Within HSE06@PBE, a (11-20)-oriented surface of BaGeF6 [R-3m] (film 7.5 angstroms in thickness) is found to have an ionization potential of 10.98 eV.
Within r2SCAN, a (110)-oriented surface of ordered RbCl0.5I0.5 [P4/mmm] (film 14.6 angstroms in thickness) is found to have an E_vac − E_CBM of 1.17 eV.
A (110)-oriented surface of ordered Zr0.5Ti0.5Si2 [F222] (film 6.4 angstroms in thickness) was studied in PBEsol, where its work function φ equals 4.04 eV.
Within MACE-MPA-0 (machine-learned potential), ordered Ga0.5AlIn0.5O3 [Pm] is found to have an isotropic shear modulus μ (Hill approximation) of 87.55 GPa, a polycrystalline Young's modulus (Hill) of 226.7 GPa, a highest Γ-point phonon frequency of the simulation cell of 720.1 1/cm, a ΔE_mix vs. Pm GaAl3O6 and Pm GaIn3O6 of -27.29 meV atom⁻¹, a Poisson's ratio (Voigt–Reuss–Hill average) of 0.294 and a longitudinal acoustic velocity (polycrystalline average) of 7.538 km/s.
Within PBEsol, ScInGa2O6 [P-3m1] is found to have a C13 of 138.3 GPa, a C33 of 270.6 GPa and a C44 of 98.47 GPa.
ordered TaSe1.5S0.5 [P3m1] was studied in SevenNet-l3i5 (machine-learned potential) (remark: doubtful: it includes the strain energy of another functional's geometry), where its ΔE_mix vs. P-3m1 TaSe2 and P-3m1 TaS2 equals 2.104 meV atom⁻¹.
Within PBEsol, a (110)-oriented surface of Nb2WMo2 [C2/m] (film 12.7 angstroms in thickness) is found to have a mean nearest-neighbor separation of 2.651 angstrom, a slab thickness between the outermost nuclei of 11.45 angstrom and a min. internuclear distance of 2.527 angstrom.
A V(Bi)^{0} center (site 1 of 2) in In3SbBi2 [P3m1] (24-atom host supercell) was studied in PW91, where its density of states within about 0.4 eV of the Fermi energy equals 0.279 states/eV per atom.
A (11-20)-oriented surface of GaAl2Sb3 [P3m1] (film 8.8 angstroms in thickness) was studied in HSE06@PBE, where its ionization potential equals 5.06 eV.
Within LDA, a free-standing 2D crystal of ordered GaTe0.5Se0.5 [P63mc] (1-layer slab) (remark: doubtful) is found to have an ionization potential of 5.65 eV.
Sc3Al2N5 [Immm] was studied in LDA, where its calculated E_gap equals 0.47 eV.
Within PBE, a (0001)-oriented surface of covellite CuS [P63/mmc] (film 13.7 angstroms in thickness) is found to have a work function φ of 3.75 eV.